Task: estimate the EV93 result for the Ru-In compound RuIn3 [P42/mnm, #136] (+0.75% biaxial strain in the (110) plane).
Answer: computed minimum direct band gap 0.664 eV

Task: estimate the GGA-PBEsol result for Mg2LuBiO6 [R3] (remark: doubtful).
Answer: directional harmonic mean hole mass ⟨1/m_h*⟩⁻¹ 2.964 m_e

Q: What does r²SCAN give for MgZnSe2 [P4/mmm]?
A: The formation energy is -0.98 eV atom⁻¹.

Task: estimate the MEAM (force field) result for β-NiMn (-2% uniaxial strain along [001]).
Answer: strain energy E_s -1.401 meV per atom and uniaxial normal stress (compression negative) 1.565 GPa